DFT results

We ran SevenNet-0 (machine-learned potential) on monoclinic YScN<sub>2</sub> (space group C2/m) and found that its shear modulus (VRH average) is 100.9 GPa and its Hill-averaged Young's modulus is 256.0 GPa.